Task: estimate the r²SCAN+rVV10 result for the reaction [C4H9S]* + HfCl4 → Cl* + [C4H9S]HfCl3 at a full inhibitor layer of butanethiol (bound by BuSH → C4H9S* + ½ H2; 5.9 per nm²), less one molecule per cell, on clean Cu(100) (slab cell with a surface area of 1.01 nm²) (remark: the reference layer relaxed to a lower form).
Answer: length of the reacting Hf–S bond in the transition-state structure 2.47 Å, length of the reacting Hf–Cl bond in the transition-state structure 3.74 Å and length of the reacting Cl–Cu bond in the transition-state structure 2.26 Å

Task: estimate the r²SCAN+rVV10 result for the reaction [C2H5S]* + Hf(NMe2)4 → NMe2* + [C2H5S]Hf(NMe2)3 (Hf(NMe2)4 = tetrakis(dimethylamido)hafnium) at a full inhibitor layer of diethyl disulfide (bound by Et2S2 → 2 C2H5S*; 2.7 per nm²), less one molecule per cell, on clean W(110) (slab cell with a surface area of 1.48 nm²) (remark: an unconfirmed saddle).
Answer: length of the reacting Hf–S bond in the transition-state structure 2.92 Å, length of the reacting Hf–N bond in the transition-state structure 3.54 Å and length of the reacting N–W bond in the transition-state structure 2.08 Å

Q: What does r²SCAN+rVV10 give for the reaction [C4H9S]* + HfCl4 → Cl* + [C4H9S]HfCl3 at a full inhibitor layer of butanethiol (bound by BuSH → C4H9S* + ½ H2; 6.5 per nm²) on clean NiAl(110) (slab cell with a surface area of 0.92 nm²) (remark: an inhibitor lifts off the surface, over an unknown barrier; an unconfirmed saddle)?
A: The length of the reacting Hf–S bond in the transition-state structure is 2.37 Å, the length of the reacting Hf–Cl bond in the transition-state structure is 4.00 Å and the length of the reacting Cl–Al bond in the transition-state structure is 5.84 Å.